Q: What does r2SCAN meta-GGA give for Rb2Na3Br5 (C2/m)?
A: The calculated min. direct gap is 4.652 eV.

Q: What does r2SCAN meta-GGA give for BeMg2Se2Te (P3m1) (remark: doubtful)?
A: The electron effective mass m* is 0.22 m₀.

Q: What does DFT (PBEsol) give for Y3IrCuNiAl3 (P-62m)?
A: The volume is 18.5 Å3/atom.

Q: What does PBEsol+DMFT give for Hf4Mn (Ibam) (+1% biaxial strain in the (001) plane, other dimensions held)?
A: The calculated energy band gap is 0.00 eV.

Q: What does MS0 give for GaNi6Si (P4/mmm) (remark: doubtful: it includes the strain energy of another functional's geometry)?
A: The ΔEf is -0.37 eV/atom.

Task: estimate the r2SCAN meta-GGA result for RhPt2NiAl4 (#65).
Answer: density of states within about 0.2 eV of the Fermi energy 0.368 states/eV per atom

Q: What does DFT (PBEsol) give for MoAg2 (#71) (remark: without LO-TO splitting)?
A: The highest Γ-point phonon frequency is 181 cm-1.

Task: estimate the HSE06 hybrid DFT result for Au3Ag4In2 (#12).
Answer: volume 18.4 Å3/atom

Task: estimate the r2SCAN meta-GGA result for Co2AgS4 (#227).
Answer: cell length a 9.699 Å, density 5.153 g/cm^3 and mean nearest-neighbour distance 2.282 Å

Q: What does HSEsol give for CIF3 (#36) ((010) biaxial strain, ε = +0.75%)?
A: The calculated energy band gap is 4.71 eV.

Q: What does PET-OMat-S (machine-learned potential) give for Ta4Al2CN (#149)?
A: The compression modulus is 184 GPa.

Q: What does PET-OMat-S (machine-learned potential) give for Ru2Ni3PtAl6 (#123)?
A: The Voigt–Reuss–Hill shear modulus is 81.82 GPa, the polycrystalline Young's modulus (Hill) is 211.7 GPa, the C11 is 235.7 GPa, the C12 is 137.1 GPa, the C13 is 130.1 GPa and the C33 is 272.4 GPa.